DFT results

PBEsol + non-self-consistent spin-orbit coupling on rescaled r2SCAN geometries gives a freestanding 1.17-nm-thick (001)-oriented thin film of tantalum monoarsenide (TaAs) (I41md, #109) (8 atomic layers thick, inequivalent surfaces, Ta-terminated top covered by an ordered hydrogen overlayer at 8.4 atoms nm⁻², T = 300 K, current ∥ the less conductive in-plane ⟨100⟩ axis) (remark: not checked against measurements) a ballistic conductance per width (Fermi level shifted by -0.2 eV) of 4.38 G₀/nm, a ballistic conductance per width (Fermi level shifted by -0.1 eV) of 4.40 G₀/nm, a ballistic conductance per width (Fermi level shifted by +0.1 eV) of 3.45 G₀/nm and a ballistic conductance per width (Fermi level shifted by +0.2 eV) of 2.60 G₀/nm.